{"compound": "NF3/a-Al2O3 with 7.2 surface OH groups per nm²", "system": "coverage 0.90 per nm², intact", "method": "r²SCAN+rVV10", "remark": "not checked against measurements; one small patch, and a learned potential made the glass; the surface is metastable, as it has a lower form", "adsorption energy, negative when adsorption is favourable [eV]": -0.40}
{"compound": "bimolecular gas-phase exchange SnCl4 + Al(C2H5)3 → Sn(C2H5)Cl3 + Al(C2H5)2Cl", "method": "ωB97X-D3(BJ)", "entropy of reaction at 298 K and 1 bar [J/(mol K)]": 18.9, "ΔZPE_rxn [kJ mol⁻¹]": 4.7}
{"compound": "transition state for MoCl5 + Si(OH)(NH2)3 → Mo(OSi(NH2)3)Cl4 + HCl in the gas phase", "system": "doublet path; second reactant: a molecular model of a silanol on nitride; surface modeled: silicon nitride", "method": "ωB97X-D3(BJ)", "imag. freq. (abs. value) [cm⁻¹]": 989, "Σq_Hirshfeld (atoms of reactant 1) [e]": -0.11, "fragment spin population of reactant 1": 1.00}
{"compound": "polar o-phase (Pca21) Hf0.5Zr0.5O2 containing uncompensated O vacancies at a site concentration of 1.56%", "system": "(001) film at +2% biaxial strain, one quasi-random Hf16Zr16O63 cell", "method": "DFT (PBEsol)", "remark": "not checked against measurements", "cell length a [angstrom]": 5.345, "lattice constant b [angstrom]": 5.135, "c [angstrom]": 4.985}
{"compound": "Ru(0001), with a quarter layer of O in hcp hollows (2×2)", "system": "Cl atom (in a molecule with no bond to the surface; bonded to 2 F) of intact adsorbed ClF3, coverage 0.99 per nm²", "method": "RPBE ΔSCF on r²SCAN+rVV10 geometries", "remark": "its lab check passed, but had no case like this; partly dissociated, with a bond stretched by over 18%; at best metastable, as a reacted form is lower; a charge-transfer final state, so the main line may lie higher", "binding energy of the Cl 2p3/2 photoemission line (zero at the Fermi level, calibrated using one measured line) [eV]": 200.82}
{"compound": "the reaction CH3* → CH2* + H* on Ni/Si-terminated NiSi(010) (axes b < a < c)", "method": "rev-vdW-DF2", "remark": "not checked against measurements", "ΔE_rxn (species adsorbed separately) [eV]": -0.01}
{"compound": "first intermediate in the aqueous cleavage of the Si-N bond of Si(OSi(OH)3)(OH)2-NHSiH3 (a cluster model of nitride with silica on it) by F⁻", "system": "3 further explicit waters, etchant at 1 mol/L, associative path; at this point: adduct", "method": "ωB97M-V/SMD//B3LYP-D4", "Si-N Wiberg bond order (bond to the leaving group)": 0.75, "IAO-derived charge of the silicon center [e]": 1.86, "leaving N atom charge (IAO) [e]": -1.19, "WBI(Si–F, new bond)": 0.43}
{"compound": "diamond cubic Si", "space_group": "Fd-3m", "system": "Ge on Si's site next to interstitial Cr, charge +1, spin 5/2, about C2v symmetry, nucleus: Si with 4 Si at 2.35 to 2.42 Å and 1 Cr at 2.74 Å, 2.74 Å from the atom with the most spin", "method": "hybrid DFT (HSE06)", "remark": "the isotropic part lacks core polarization", "A_iso(²⁹Si) [MHz]": 1.67, "axial spin-dipolar term b of the ²⁹Si A-tensor (A∥ = a_iso + 2b) [MHz]": -1.45}